Task: estimate the optB86b-vdW result for ZrBr3 (space group C2/m).
Answer: average volume per atom 29.8 A^3/atom